DFT results

ScZrInGa in P4mm by TPSS (remark: doubtful) -> mean Fermi velocity 2.492 10⁵ m/s
NiPt in Pm-3m, cubic by HSE06 (remark: doubtful) -> mean Fermi velocity 4.554 10⁵ m/s
SrAlLaIn in P4mm, tetragonal by r2SCAN (remark: doubtful) -> mean Fermi velocity 4.823 10⁵ m/s
BaRuTe in P-6m2, hexagonal by optB86b-vdW (remark: doubtful) -> mean Fermi velocity 2.749 10⁵ m/s
CaZrPd2 in P4/mmm by r2SCAN (remark: doubtful) -> mean Fermi velocity 4.630 10⁵ m/s
W2RuAg in Cmmm, orthorhombic by SOGGA11 (remark: doubtful) -> mean Fermi velocity 4.431 10⁵ m/s
HgHf2Ti in P4/mmm, tetragonal by HSE06 -> mean Fermi velocity 3.045 10⁵ m/s
NiAs-type scandium monotelluride, +1.5% uniaxial strain along [11-20] by HSE06 (remark: doubtful) -> mean Fermi velocity 4.599 10⁵ m/s